First-principles data

Crystal, Case, Functional, Remark, Electron-impact total ionization cross section (TICS) at 50 eV [Å²], Electron-impact total ionization cross section (TICS) at 70 eV [Å²], Electron-impact total ionization cross section (TICS) at 100 eV [Å²], Electron-impact total ionization cross section (TICS) at 200 eV [Å²], Electron-impact total ionization cross section (TICS) at 500 eV [Å²], Electron-impact total ionization cross section (TICS) at 1000 eV [Å²]
gaseous GaMe(NiPr2), name: (diisopropylamido)(methyl)gallium, binary-encounter-Bethe (BEB) theory on Hartree-Fock orbitals with an ωB97M-V threshold, not checked against measurements, 22.5, 24.0, 23.4, 18.7, 11.1, 6.83
gaseous Rh(PMe3), name: (trimethylphosphine)rhodium, binary-encounter-Bethe (BEB) theory on Hartree-Fock orbitals with an ωB97M-V threshold, not checked against measurements; Hartree-Fock's electronic state may differ from DFT's, 17.2, 17.9, 17.3, 13.7, 8.05, 4.88